Calculated properties

r²SCAN predicts that Y₂AuGe in #11 has an absorption cross section per particle volume (C_abs/V) for a small sphere immersed in water, 400 to 700 nm of 19 μm²/μm³ and an absorption cross section per particle volume (C_abs/V) for a small sphere immersed in water, 700 to 1350 nm of 6.9 μm²/μm³.
r2SCAN+rVV10 shifted to the HSE06 gap gives Rb₂GdTbTe₄ in #164 (remark: 4f levels left out) a calculated optical absorption onset relative to Eg of 0.52 eV, a direct absorption onset at α = 10 μm⁻¹ of 2.83 eV, a direct absorption coefficient at 589 nm of 0.16 per μm and a theoretical maximum power conversion efficiency of a 0.5 μm thick solar cell from direct absorption of 12.7 %.
r2SCAN+rVV10 gives anti-K2NiF4-type Sr₄P₂O a dE_g/dP of -24.6 meV/GPa, a calculated dE_g/d ln V of 1.38 eV, a calculated aV (lowest direct gap) of 1.40 eV and a modulus of hydrostatic compression of 56.2 GPa.
r2SCAN+rVV10 predicts that K₄CeY₃Te₈ in #166 has an electron occupation of the 3p subshell per potassium atom of 6.0, a centre of gravity of the occupied K 3p states with respect to the top of the valence band of -14.40 eV, an electron occupation of the 5d subshell per cerium atom of 1.8, an electron occupation of the 4f subshell per cerium atom of 1.2, a centre of gravity of the occupied Ce 4f states with respect to the top of the valence band of -0.17 eV and an electron occupation of the 4d subshell per yttrium atom of 1.8.
r²SCAN predicts that Ti₃TcZn₂ in #123 has a Ti 3d projected DOS at the Fermi level (states/eV per Ti atom) of 0.84, a Tc 4d projected DOS at the Fermi level (states/eV per Tc atom) of 0.20 and a Zn 3d projected DOS at the Fermi level (states/eV per Zn atom) of 0.014.
r²SCAN gives LuZn₃ in #62 an ε2^inter(3 eV) of 14 and an ε2^inter(5 eV) of 6.6.
r2SCAN+rVV10 gives Cs₆Br₂Cl₃F in #12 an electron effective mass for density of states calculations of 0.42 m₀, an electron effective density of states (Nc) at 300 K of 6.7e+18 cm^-3, an energy distance from the lowest conduction band to the next of 0.43 eV, a hole effective mass mh* of 6.1 m₀, a density-of-states mass md* for holes of 14 m₀ and a NV (300 K) of 1.3e+21 cm^-3.
r²SCAN gives Ba₆In₅N in #167 a shear modulus of elasticity of 14.3 GPa, a Young modulus of 36.6 GPa, a lateral contraction ratio ν of 0.28, a D_calc of 5.35 g cm⁻³, a modulus of hydrostatic compression of 28.0 GPa and a universal anisotropy index (5G_V/GR + KV/KR − 6) of 0.45.
r2SCAN+rVV10 gives La₂ScTe₂S₂ in #139 an absorption cross section per particle volume (C_abs/V) for a small sphere immersed in water, 400 to 700 nm of 5.4 μm²/μm³ and an absorption cross section per particle volume (C_abs/V) for a small sphere immersed in water, 700 to 1350 nm of 6.9 μm²/μm³.
r²SCAN gives PtAuZn₆ in #12 a V/N of 14.8 Å3/atom.
r2SCAN+rVV10 gives CuP4Se3I in Cmce an electron effective mass for density of states calculations of 1.5 m₀, an electron effective density of states (Nc) at 300 K of 4.7e+19 cm^-3, an energy distance from the lowest conduction band to the next of 0.31 eV, a hole effective mass mh* of 1.3 m₀, a density-of-states mass md* for holes of 1.3 m₀ and a NV (300 K) of 3.9e+19 cm^-3.
r2SCAN+rVV10 predicts that Sr2IrP in Amm2 has a Sr 4d projected DOS at the Fermi level (states/eV per Sr atom) of 0.18, an Ir 5d projected DOS at the Fermi level (states/eV per Ir atom) of 0.38 and a P 3p projected DOS at the Fermi level (states/eV per P atom) of 0.23.
r²SCAN predicts that Co₃Rh₃Pt₂ in #47 has a density of electronic states at εF of 0.90 per eV per atom.
r²SCAN gives Mg₈Pd₂Cu in #12 a Drude plasma frequency of 6.21 eV, a root-mean-square Fermi velocity of 9.04 ×10⁵ m/s, a ρ0 × λ of 12.1 ×10⁻¹⁶ Ω m², an ωp,min of 5.49 eV, a largest intraband plasma frequency of 6.55 eV and a ρλ along the most favorable axis of 11.0 ×10⁻¹⁶ Ω m².
r²SCAN predicts that Sr₂Ni₅Ge₄ in #12 has a real permittivity ε′ at 633 nm of -3.2 and an imaginary permittivity ε″ at 633 nm of 14.
r²SCAN gives Sr₂Zn₂Ge in #12 a maximum ρλ over the transport axes of 62.6 ×10⁻¹⁶ Ω m².
r2SCAN+U gives FeNbO₃F in #11 a net magnetic moment μ of 0.00 μB per atom.
r²SCAN gives YbMgAu in #62 an unscreened Drude plasma energy of 3.56 eV, a minimum unscreened plasma energy over polarizations of 2.94 eV, an energy of the lowest-lying plasmon of 4.52 eV, a transparency window width above the plasmon energy of 0.00 eV, a plasmonic figure of merit −ε′/ε″ at 633 nm of 0.68 and a solar absorptance of an opaque sample of 30 %.
r2SCAN+rVV10 predicts that Ga₂Te₂ICl in #8 has an electron occupation of the 4s subshell per gallium atom of 1.1, a centre of gravity of the occupied Ga 4s states with respect to the top of the valence band of -6.81 eV, an electron occupation of the 4p subshell per gallium atom of 1.8, an electron occupation of the 5s subshell per tellurium atom of 1.7, a centre of gravity of the occupied Te 5s states with respect to the top of the valence band of -10.51 eV and an electron occupation of the 5p subshell per tellurium atom of 4.1.
r2SCAN+rVV10 shifted to the HSE06 gap predicts that Fr₂NaBi in #194 has an ordinary-ray index of refraction at a wavelength of 589 nm of 2.40 and a refractive index nc at 589 nm of 2.83.
r²SCAN gives Ti₈C₂N in #12 an unscreened Drude plasma energy of 2.51 eV, a minimum unscreened plasma energy over polarizations of 2.28 eV, an energy of the lowest-lying plasmon of 14.16 eV, a solar absorptance of an opaque sample of 47 %, a T_vis of a 10 nm film of 25 % and an energy width ΔE of the hyperbolic window of 0.00 eV.
r²SCAN predicts that CaPd₃PtB in #191 has a calculated band gap of 0.00 eV.
r2SCAN + SOC predicts that NaNbS₆ in #9 has a r2SCAN gap with SOC of 1.86 eV.
r2SCAN+rVV10 predicts that Sb₃O₂S₂ in #12 has a V/N of 20.4 Å3/atom.